Computed values

LaNi2Zn10 in Fmmm / r2SCAN / reflectance at 450 nm 64 % / reflectance at 550 nm 63 % / reflectance at 633 nm 62 % / reflectance at 650 nm 62 %